First-principles data

* N2H4(ads) → 2 NH2(ads) on Mo(110) with 7.1 preadsorbed F atoms per nm², slab area 1.12 × 10⁻¹⁴ cm² per cell: RPBE//rev-vdW-DF2 (remark: the layer rearranges into a higher form than its reference, and a lower one may exist) activation barrier from the adsorbed reactant 0.46 eV, reverse activation barrier from the separately adsorbed products 2.40 eV, energy of the transition state less that on the clean surface, both relative to the gas 0.29 eV
* the reaction Al(N(CH3)2)2F* → Al(N(CH3)2)F* + N(CH3)2* on Al-terminated Al3Ti(110): r2SCAN+rVV10//rev-vdW-DF2 (remark: the same calculation in rev-vdW-DF2 missed its lab check) activation barrier from the adsorbed reactant 0.98 eV, energy of the transition state relative to the gas-phase reactant -2.10 eV
* CH2CH(C)O* → CHCH(C)O* + H* on Rh(211): RPBE//rev-vdW-DF2 activation barrier from the adsorbed reactant 1.10 eV
* loss of one N atom from adsorbed CH3N to the surface, forming CH3* and N*, on Si-terminated TiSi2 (C54) (111): RPBE//rev-vdW-DF2 activation barrier from the adsorbed reactant 1.56 eV
* reaction Ru(dmbd)(CO)3* → Ru(CH3C(CH)C(CH2)CH3)(CO)3* + H* on Ru/Si-terminated CsCl-type RuSi(110), dmbd: 2,3-dimethylbutadiene: optB88-vdW//rev-vdW-DF2 (remark: the same calculation in rev-vdW-DF2 missed its lab check; the barrier may be too low, as DFT didn't follow the whole path) activation barrier from the adsorbed reactant 1.11 eV, energy of the transition state relative to the gas-phase reactant 0.22 eV
* surface reaction C2H5(a) → CH3(a) + CH2(a) on ZrSi2(021) terminated by Si (cell with c < a < b): optB88-vdW//rev-vdW-DF2 (remark: the same calculation in rev-vdW-DF2 missed its lab check) activation barrier from the adsorbed reactant 2.24 eV
* reaction Al(EtCp)I2* → Al(EtCp)I* + I* on Al/Co-terminated CoAl(110): optB88-vdW//rev-vdW-DF2 (remark: the same calculation in rev-vdW-DF2 missed its lab check; a bond is so stretched that an adsorbate may be little more than its pieces; the barrier may be far too high, as the path may not begin at the reactant's lowest pose) activation barrier from the adsorbed reactant 0.62 eV
* CO2(ads) → CO(ads) + O(ads) on Ir(111) at an O precoverage of 5.8 nm⁻², slab area 1.03 × 10⁻¹⁴ cm² per cell: rev-vdW-DF2 (remark: this method missed its lab check on clean surfaces' barriers; the barrier may be too high, as the path starts above the reactants' lowest state) activation barrier from the adsorbed reactant 0.90 eV, reverse activation barrier from the separately adsorbed products 1.15 eV, energy of the transition state relative to the gas-phase reactant 0.65 eV, energy of the transition state less that on the clean surface, both relative to the gas 0.34 eV
* reaction Al(CH3CH(CH2)CH3)2(CH3CH(CH3)O)* → Al(CH3CH(CH2)CH3)2* + CH3CH(CH3)O* on Al-terminated γ-TiAl(110): optB88-vdW//rev-vdW-DF2 (remark: the same calculation in rev-vdW-DF2 missed its lab check) activation barrier from the adsorbed reactant 0.82 eV, energy of the transition state relative to the gas-phase reactant -1.34 eV
* CH2CHCCH2* → CH2CCHCH* + H* on Ru(10-15): RPBE//rev-vdW-DF2 activation barrier from the adsorbed reactant 0.55 eV
* reaction AlH(N(CH3)2)* → Al(N(CH3)2)* + H* on Al-terminated RuAl(100): r2SCAN+rVV10//rev-vdW-DF2 (remark: the same calculation in rev-vdW-DF2 missed its lab check) activation barrier from the adsorbed reactant 1.20 eV
* the reaction Al(N(CH3)2)(hfac)* → Al(hfac)* + N(CH3)2* on Al-terminated θ-CuAl2(001), hfac: hexafluoroacetylacetonate: r2SCAN+rVV10//rev-vdW-DF2 (remark: the same calculation in rev-vdW-DF2 missed its lab check; the barrier may be far too high, as the path may not begin at the reactant's lowest pose) activation barrier from the adsorbed reactant 1.28 eV
* elementary step BBB* → B2* + B* at the Al/Sc-terminated (111) surface of Al3Sc: rev-vdW-DF2 (remark: this method missed its lab check; the surface itself rearranges) activation barrier from the adsorbed reactant 0.88 eV
* the reaction MoOCl4* → MoOCl3* + Cl* on Si-terminated tetragonal MoSi2(112) precovered with 16.9 Si per nm², 1.24 nm² cell: rev-vdW-DF2 (remark: this method missed its lab check on clean surfaces' barriers; the surface itself rearranges; the layer rearranges into a lower form than its reference; the layer has a lower arrangement that the search missed; the saddle has no imaginary mode on a rigid slab; counts from the reactant's rearranged layer; the saddle is mainly another motion than the bond's breaking) activation barrier from the adsorbed reactant 0.31 eV
* surface decomposition of SiH2Br2* to SiHBr2* + H* on the Si termination of tetragonal-phase WSi2(112): optB88-vdW//rev-vdW-DF2 (remark: the same calculation in rev-vdW-DF2 missed its lab check) activation barrier from the adsorbed reactant 0.62 eV, energy of the transition state relative to the gas-phase reactant 0.08 eV
* CH3CCH(ads) → CH3CC(ads) + H(ads) on ε-TaN(10-11) (N termination): optB88-vdW//rev-vdW-DF2 (remark: the same calculation in rev-vdW-DF2 missed its lab check) activation barrier from the adsorbed reactant 1.29 eV, energy of the transition state relative to the gas-phase reactant -2.20 eV
* elementary step CH3CH2CHC* → CH3CHCHC* + H* at the Al/Ni-terminated (110) surface of NiAl: RPBE//rev-vdW-DF2 activation barrier from the adsorbed reactant 1.20 eV
* the reaction SiH3OCH(CH2N(CH3)2)(CH3)* → SiH2OCH(CH2N(CH3)2)(CH3)* + H* on Ni/Si-terminated NiSi(010) (axes b < a < c): rev-vdW-DF2 (remark: this method missed its lab check; it probably has a faster way to split) activation barrier from the adsorbed reactant 0.04 eV, energy of the transition state relative to the gas-phase reactant -1.58 eV
* HCOO* → HCO* + O* on Co(0001): optB88-vdW//rev-vdW-DF2 (remark: the same calculation in rev-vdW-DF2 missed its lab check) activation barrier from the adsorbed reactant 0.89 eV
* elementary step CH3F* → CH3* + F* at the Co/Si-terminated (100) surface of CoSi: optB88-vdW//rev-vdW-DF2 (remark: the same calculation in rev-vdW-DF2 missed its lab check) activation barrier from the adsorbed reactant 0.98 eV, energy of the transition state relative to the gas-phase reactant 0.58 eV
* the reaction SiHCl2* → SiHCl* + Cl* on Si-terminated TaSi2(10-12): RPBE//rev-vdW-DF2 activation barrier from the adsorbed reactant 0.29 eV
* dissociation of SiClN(C(CH3)(NCH(CH3)2))(CH(CH3)2)* into iPr-amd* and SiCl* on Ni-terminated δ-Ni2Si(100) (b < a < c setting), iPr-amd: N,N'-diisopropylacetamidinate: r2SCAN+rVV10//rev-vdW-DF2 (remark: the same calculation in rev-vdW-DF2 missed its lab check) activation barrier from the adsorbed reactant 0.85 eV
* the reaction CH2CHCC* → CHCHCC* + H* on Cu(111): optB88-vdW//rev-vdW-DF2 (remark: the same calculation in rev-vdW-DF2 missed its lab check) activation barrier from the adsorbed reactant 1.41 eV
* the reaction CH3NHCH2* → CH3NHCH* + H* on Ni(111): optB88-vdW//rev-vdW-DF2 (remark: the same calculation in rev-vdW-DF2 missed its lab check) activation barrier from the adsorbed reactant 0.60 eV
* CH3NH* fragmentation step giving CH3* + NH* on a CoSi2(110) slab with an Co/Si mixed termination: rev-vdW-DF2 (remark: this method missed its lab check) activation barrier from the adsorbed reactant 2.14 eV
* PF3(ads) → PF2(ads) + F(ads) on Si-terminated RhSi(011) (MnP type, axes b < a < c): r2SCAN+rVV10//rev-vdW-DF2 (remark: the same calculation in rev-vdW-DF2 missed its lab check) activation barrier from the adsorbed reactant 0.55 eV, energy of the transition state relative to the gas-phase reactant -0.90 eV
* HCHO* → CH2* + O* on the Al-terminated Al3Ta(110) surface: optB88-vdW//rev-vdW-DF2 (remark: the same calculation in rev-vdW-DF2 missed its lab check) activation barrier from the adsorbed reactant 0.22 eV, energy of the transition state relative to the gas-phase reactant -1.44 eV
* Mo(NH2)I3* → MoI3* + NH2* on the Mo/N-terminated β-Mo2N(001) surface: RPBE//rev-vdW-DF2 (remark: the program warned about an electronic state; close to its periodic image, so may depend on the cell's size; further bonds break past the saddle) activation barrier from the adsorbed reactant 0.98 eV
* cleavage of SiICH2CHCH2* into CH2CHCH2* and SiI* on PtSi(011) terminated by Si (axis convention b < a < c): optB88-vdW//rev-vdW-DF2 (remark: the same calculation in rev-vdW-DF2 missed its lab check) activation barrier from the adsorbed reactant 0.57 eV
* the reaction CH3CHCH2* → CH3CCH2* + H* on Al/Rh-terminated RhAl(110): RPBE//rev-vdW-DF2 activation barrier from the adsorbed reactant 0.98 eV, energy of the transition state relative to the gas-phase reactant 0.78 eV
* elementary step CHCHCCHCH* + * → CHCHC* + C2H2* on Si-terminated NiSi2(111): r2SCAN+rVV10//rev-vdW-DF2 (remark: the same calculation in rev-vdW-DF2 missed its lab check) activation barrier from the adsorbed reactant 2.00 eV
* the reaction C2H4* → 2 CH2* on N/Ti-terminated TiN(100): r2SCAN+rVV10//rev-vdW-DF2 (remark: the same calculation in rev-vdW-DF2 missed its lab check) activation barrier from the adsorbed reactant 2.51 eV, energy of the transition state relative to the gas-phase reactant 1.98 eV